DFT results

When one impact of a neutral 25 eV Ar atom on Si(111), with one H on each top Si atom (incident along the normal, on a line that passes 1.72 Å from H 1.5 Å above the top and 1.72 Å from Si at the top, slab at 0 K, at the moment of the greatest force on the projectile) is calculated with r2SCAN+rVV10 on r2SCAN geometries (remark: not checked against measurements; one trajectory, not a mean), the potential energy V (zero for the slab at rest with the projectile far away) is 16.51 eV.
We ran r2SCAN+rVV10 on r2SCAN geometries on one impact of a neutral 25 eV O atom on clean TiN(100) (incident along the normal, aimed at a point 0.1 Å from the highest Ti atom, on a line that passes 0.10 Å from Ti 0.2 Å below the top and 0.10 Å from N 2.2 Å below the top, slab at 0 K, at the moment of the greatest force on the projectile) (remark: not checked against measurements; the pseudopotentials make the closest collision's repulsion too high; one trajectory, not a mean) and found that its potential energy V (zero for the slab at rest with the projectile far away) is 20.06 eV.
When one impact of a neutral 35 eV Ar atom on a-SiO2 bearing 4.1 Si–CH3 groups per nm² (incident along the normal, on a line that passes 0.98 Å from H 1.2 Å above the top and 1.54 Å from H 1.4 Å above the top, slab at 0 K, at the moment of the greatest force on the projectile) is calculated with r2SCAN (remark: not checked against measurements; one trajectory, not a mean; a learned potential made the glass), the potential energy V (zero for the slab at rest with the projectile far away) is 10.95 eV.
When one impact of a neutral 25 eV Ar atom on hydroxylated monoclinic HfO2(-111), with 2.3 terminal OH and 2.3 bridging OH per nm², after adding 3.1 HF per nm² (incidence normal to the surface, impact site 0.1 Å from the uppermost Hf atom, passing 0.69 Å from F sitting 0.3 Å above the top and 0.10 Å from Hf sitting 1.6 Å below the top, target at 0 K, taken at the strongest force on the projectile) is calculated with r2SCAN (remark: not checked against measurements; one trajectory, not a mean), the potential energy V (zero for the slab at rest with the projectile far away) is 7.57 eV.
We ran r2SCAN+rVV10 on r2SCAN geometries on one impact of a neutral 25 eV Xe atom on substrate-free single-layer h-BN (incident along the normal, aimed at a point 0.1 Å from the highest B atom, on a line that passes 0.10 Å from B at the top and 1.38 Å from N at the top, slab at 0 K, at the moment of the greatest force on the projectile) (remark: not checked against measurements; one trajectory, not a mean) and found that its potential energy V (zero for the slab at rest with the projectile far away) is 8.25 eV.
When one impact of a neutral 25 eV F atom on bare Ru(0001) (incident along the normal, on a line that passes 0.77 Å from Ru at the top and 1.30 Å from Ru 2.0 Å below the top, slab at 0 K, at the moment of the greatest force on the projectile) is calculated with RPBE on r2SCAN geometries (remark: not checked against measurements; one trajectory, not a mean), the potential energy V (zero for the slab at rest with the projectile far away) is 14.62 eV.
When one impact of a neutral 25 eV Ar atom on Mo(110) + 0.5 ML O (3-fold hollow, 2×1) (incident along the normal, on a line that passes 0.97 Å from Mo 0.1 Å below the top and 1.70 Å from Mo at the top, slab at 0 K, at the moment of the greatest force on the projectile) is calculated with PBEsol on r2SCAN geometries (remark: not checked against measurements; one trajectory, not a mean), the potential energy V (zero for the slab at rest with the projectile far away) is 14.09 eV.
When one impact of a neutral 15 eV Ar atom on bare Ge(100), with buckled dimers (p(2×2)) (incident along the normal, aimed at a point 0.1 Å from the middle of the widest gap between the top atoms, on a line that passes 1.88 Å from Ge 1.6 Å below the top and 0.26 Å from Ge 3.0 Å below the top, slab at 0 K, at the moment of the greatest force on the projectile) is calculated with r2SCAN+rVV10 on r2SCAN geometries (remark: not checked against measurements; one trajectory, not a mean), the potential energy V (zero for the slab at rest with the projectile far away) is 10.59 eV.
We ran RPBE on r2SCAN geometries on one impact of a neutral 50 eV Ar atom on clean W(110) surface (incident axis tilted 55° from the surface normal, two top-layer W atoms 1.28 and 1.59 Å off axis, slab T = 0 K, at the time step of largest force on the projectile) (remark: not checked against measurements; one trajectory, not a mean) and found that its potential energy V (zero for the slab at rest with the projectile far away) is 14.44 eV.
We ran r2SCAN on one impact of a neutral 50 eV Ar atom on restructured bare β-Si3N4(0001) surface (normal-incidence trajectory aimed 0.1 Å off the highest atom (N), 0.10 Å from N at the top and 1.47 Å from Si at depth 0.6 Å below the top, slab at 0 K, at the moment the force on the projectile is greatest) (remark: not checked against measurements; one trajectory, not a mean) and found that its potential energy V (zero for the slab at rest with the projectile far away) is 17.65 eV.